First-principles data

cubic SnV<sub>4</sub>S<sub>8</sub> (F-43m) by r²SCAN+U and PBEsol+U → elastic constant (C46) -0.2 GPa
orthorhombic Li<sub>3</sub>GaSiO<sub>5</sub> (Pna2<sub>1</sub>) by r2SCAN meta-GGA → elastic constant (C11) 162 GPa, elastic constant (C12) 61.2 GPa, elastic constant (C13) 52.8 GPa, elastic constant (C22) 142 GPa, elastic constant (C23) 50.6 GPa, elastic constant (C33) 170 GPa
tetragonal ordered BeGe<sub>0.5</sub>Si<sub>0.5</sub>N<sub>2</sub> (I-4) by r2SCAN meta-GGA → elastic constant (C11) 363 GPa, elastic constant (C12) 145 GPa, elastic constant (C13) 152 GPa, elastic constant (C33) 391 GPa, elastic constant (C44) 229 GPa, elastic constant (C66) 222 GPa
monoclinic SrCuIrO<sub>6</sub> (C2) by r²SCAN and HSE06 → elastic constant (C46) -10.5 GPa
BaCu2SnS4 (C2) by r2SCAN meta-GGA → elastic constant (C11) 68.0 GPa, elastic constant (C12) 41.7 GPa, elastic constant (C13) 22.1 GPa, elastic constant (C22) 94.6 GPa, elastic constant (C23) 21.4 GPa, elastic constant (C33) 45.5 GPa
trigonal Ba<sub>3</sub>MgTaNbO<sub>9</sub> (P3m1) by r2SCAN meta-GGA → elastic constant (C11) 270 GPa, elastic constant (C12) 84.6 GPa, elastic constant (C13) 74.9 GPa, elastic constant (C33) 284 GPa, elastic constant (C44) 80.3 GPa, elastic constant (C14) 13.4 GPa
orthorhombic Te<sub>2</sub>SeO<sub>7</sub> (Pmn2<sub>1</sub>) by r²SCAN+rVV10 and r²SCAN → elastic constant (C44) 31.5 GPa, elastic constant (C55) 22.6 GPa, elastic constant (C66) 24.5 GPa
monoclinic CuH<sub>10</sub>C<sub>10</sub>P<sub>2</sub>O<sub>2</sub>I (C2) by r²SCAN+rVV10 and r²SCAN → elastic constant (C44) 3.4 GPa, elastic constant (C55) 4.5 GPa, elastic constant (C66) 8.8 GPa, elastic constant (C15) -4.8 GPa, elastic constant (C25) -1.1 GPa, elastic constant (C35) -0.7 GPa
MgBe2Se3 (Cc) by r2SCAN meta-GGA → elastic constant (C11) 123 GPa, elastic constant (C12) 46.9 GPa, elastic constant (C13) 33.3 GPa, elastic constant (C22) 125 GPa, elastic constant (C23) 37.6 GPa, elastic constant (C33) 122 GPa
tetragonal Cu<sub>2</sub>MoTe<sub>4</sub> (I-42m) by r²SCAN+rVV10 and r²SCAN → elastic constant (C11) 71.7 GPa, elastic constant (C12) 15.2 GPa, elastic constant (C13) 12.4 GPa, elastic constant (C33) 33.8 GPa, elastic constant (C44) 12.5 GPa, elastic constant (C66) 24.8 GPa
CaFe2O(BO3)2 (R32) by r²SCAN+U and HSE06 → elastic constant (C11) 158 GPa, elastic constant (C12) 73.6 GPa, elastic constant (C13) 62.6 GPa, elastic constant (C33) 130 GPa, elastic constant (C44) 10.3 GPa, elastic constant (C14) 5.7 GPa
orthorhombic Sr<sub>2</sub>MgP<sub>2</sub> (Cmc2<sub>1</sub>) by r²SCAN+rVV10 and r²SCAN → elastic constant (C44) 29.5 GPa, elastic constant (C55) 40.4 GPa, elastic constant (C66) 36.7 GPa
Cu8Fe2O5(PO4)4 (C2) by r²SCAN+U and HSE06 → elastic constant (C44) 57.5 GPa, elastic constant (C55) 60.0 GPa, elastic constant (C66) 49.4 GPa, elastic constant (C15) -16.9 GPa, elastic constant (C25) -9.9 GPa, elastic constant (C35) -8.6 GPa
orthorhombic BiGaO<sub>3</sub> (Pmc2<sub>1</sub>) by r2SCAN meta-GGA → elastic constant (C44) 48.6 GPa, elastic constant (C55) 59.7 GPa, elastic constant (C66) 84.6 GPa
Ge3Te2Se (P3m1) by r²SCAN+rVV10 and r²SCAN → elastic constant (C11) 103 GPa, elastic constant (C12) 23.3 GPa, elastic constant (C13) 22.7 GPa, elastic constant (C33) 40.4 GPa, elastic constant (C44) 34.4 GPa, elastic constant (C14) 21.6 GPa
CdSnAsP (Cc) by r²SCAN+rVV10 and r²SCAN → elastic constant (C11) 106 GPa, elastic constant (C12) 31.3 GPa, elastic constant (C13) 51.0 GPa, elastic constant (C22) 106 GPa, elastic constant (C23) 51.3 GPa, elastic constant (C33) 84.5 GPa
rhombohedral ZnIn<sub>2</sub>GeO<sub>6</sub> (R3) by r2SCAN meta-GGA → elastic constant (C15) -2.7 GPa
NiIn2SnO6 (R3) by r²SCAN+U and HSE06 → elastic constant (C11) 305 GPa, elastic constant (C12) 154 GPa, elastic constant (C13) 116 GPa, elastic constant (C33) 232 GPa, elastic constant (C44) 72.3 GPa, elastic constant (C14) 7.1 GPa
Bi3FeO7 (P21) by r²SCAN+U and PBEsol+U → elastic constant (C46) -4.0 GPa
ZnMnSn2O6 (R3) by r²SCAN+U and HSE06 → elastic constant (C15) 7.3 GPa
monoclinic KTbGeS<sub>4</sub> (P2<sub>1</sub>) by r²SCAN+rVV10 and r²SCAN → elastic constant (C11) 81.0 GPa, elastic constant (C12) 15.6 GPa, elastic constant (C13) 13.6 GPa, elastic constant (C22) 74.4 GPa, elastic constant (C23) 10.5 GPa, elastic constant (C33) 43.1 GPa
hexagonal La<sub>3</sub>MgAlS<sub>7</sub> (P6<sub>3</sub>) by r2SCAN meta-GGA → elastic constant (C11) 110 GPa, elastic constant (C12) 35.8 GPa, elastic constant (C13) 46.0 GPa, elastic constant (C33) 66.3 GPa, elastic constant (C44) 37.1 GPa
orthorhombic BaCaZnP<sub>2</sub> (Cmc2<sub>1</sub>) by r²SCAN+rVV10 and r²SCAN → elastic constant (C44) 27.7 GPa, elastic constant (C55) 39.2 GPa, elastic constant (C66) 49.7 GPa
orthorhombic Sr<sub>2</sub>LaCu<sub>2</sub>GaO<sub>7</sub> (Ima2) by r²SCAN and HSE06 → elastic constant (C44) 62.2 GPa, elastic constant (C55) 51.2 GPa, elastic constant (C66) 56.5 GPa